Computed values

crystal	case	theory	remark	log10 of the forward rate constant in s⁻¹ (200 °C, per site at unit coverages)	log10 of the forward rate constant in s⁻¹ (300 °C, per site at unit coverages)	log10 of the forward rate constant in s⁻¹ (400 °C, per site at unit coverages)
reaction H2* + O* → OH* + H* on Mo(110) precovered with 10.7 O per nm²	1.12 nm² surface supercell	harmonic transition-state theory on r2SCAN+rVV10//rev-vdW-DF2	the same calculation in rev-vdW-DF2 missed its lab check on clean surfaces' barriers; the layer has a lower arrangement that the search missed; the layer rearranges into a higher form than its reference, and a lower one may exist	-1.9	0.6	2.4